{"compound": "1T-Ta2CS2", "method": "vdW-DF-cx", "average volume per atom [Å³ per atom]": 15.8}
{"compound": "orthorhombic PbInSeI", "space_group": "Pmmn", "method": "r2SCAN+rVV10", "net spin moment [μB per atom]": 0.00}